Calculations on the V_O–Hf_Y complex in bixbyite Y2O3 (charge 0, spin 1/2, on the Y site with 6 O at a mean 2.28 Å, about C1 symmetry, nucleus: Y with 5 O at 2.24 to 2.35 Å, with the most spin) with PBEsol on HSE06 geometries (remark: hardly checked against measurements for such a metal; the orbital term is left out, and may be large; the isotropic part lacks core polarization) yield a ⁸⁹Y Fermi contact coupling a_iso of -23.0 MHz and an axial component b of the ⁸⁹Y hyperfine tensor (where A∥ = a + 2b) of -3.91 MHz.